Simulation summary

At the DFT (PBEsol) level, tin grain-boundary diffusion along the CSL Σ5 (310)[001] symmetric tilt boundary in face-centred cubic rhodium (remark: the same calculation in r2SCAN missed its lab check) shows a migration barrier of the pair of substitutional Sn and a vacancy on Rh sites (along [001]) of 1.48 eV, a migration barrier of the pair of substitutional Sn and a vacancy on Rh sites (along [1-30]) of 1.53 eV and a migration barrier of the Sn interstitial or interstitialcy (along [001]) of 1.49 eV.